First-principles data

Within r2SCAN meta-GGA, CsKAu2Cl8 (space group C2, no. 5) (m/n superlattice, m = 1, n = 1) is found to have an enthalpy of formation of -1.13 eV per atom.